Calculated properties

Q: What does PBEsol (partly with r²SCAN force constants) + T-matrix and Boltzmann transport give for a Mo dopant on a C site (MoC) in 4H-silicon carbide in P6$_{3}$mc (4H polytype, C(h) site, neutral, Mo relaxed off-site into an interstitial-vacancy-like configuration, defect concentration 1×10²⁰ cm⁻³, directionally averaged) (remark: the same calculation in r2SCAN missed its lab check; from a small supercell, whose images affect the defect strongly)?
A: The κ$_{lat}$(200 K) is 203 W/mK, the κ$_{lat}$(400 K) is 97.1 W/mK and the κ$_{lat}$(600 K) is 69.0 W/mK.